Calculated properties

| crystal | space group | method | remark | ΔHf [eV/atom] |
|---|---|---|---|---|
| TiPtSi2 | Pmn21, #31 | DFT (PBEsol) | - | -0.65 |
| FeV2O3F6 | C2, #5 | PBE+U | - | -2.58 |
| AgInSi | I4mm, #107 | DFT (PBEsol) | - | 0.25 |
| EuAs2P8 | Cmc21, #36 | PBE+U | - | -0.21 |
| Pt2Zn3 | P63/mmc, #194 | DFT (LDA) | doubtful: it includes the strain energy of another functional's geometry | -0.13 |
| NbMoSe2Te2 | Pm, #6 | SevenNet-l3i5 (machine-learned potential) | doubtful: it includes the strain energy of another functional's geometry | -0.51 |
| Co10NiCu | P3m1, #156 | PET-OMat-S (machine-learned potential) | - | 0.02 |
| Zn3SeTe2 | P3m1 | AM05 | doubtful: it includes the strain energy of another functional's geometry | -0.46 |
| In2TeSe | R3m | rev-vdW-DF2 | - | -0.44 |
| RbLiGe2 | Imm2, #44 | PET-MAD-S 1.6 (machine-learned potential) | - | 0.10 |
| Ag2AlGaSe4 | I-4, #82 | DFT (PBEsol) | - | -0.46 |
| Be3ZnS2Se2 | I4/mmm | DFT (PBE) | - | -0.31 |
| AgCuCl2 | R-3m | DFT (PBE) | - | -0.33 |
| AgGaSSe | P3m1, #156 | PBE+D4 | doubtful: it includes the strain energy of another functional's geometry | -0.04 |
| Ca2TiRuO6 | P4/mmm, #123 | DFT (PBE) | doubtful: it includes the strain energy of another functional's geometry | -2.42 |
| TiBiRu2O6 | R3, #146 | revPBE | doubtful: it includes the strain energy of another functional's geometry | -1.23 |